Calculated properties

When PtLa (P63/mmc) is calculated with DFT-PBEsol, the magnetization M is 0.00 μB per atom.
We ran DFT-r2SCAN on W2ScN4 (P-3m1) and found that its magnetization M is 0.00 μB per atom.
We ran DFT-r2SCAN on TaTi7C8 (Fm-3m) and found that its volume is 10.3 Å³ per atom.
When Cu29Se16 (Pm) is calculated with DFT-r2SCAN, the volume is 17.1 Å³ per atom.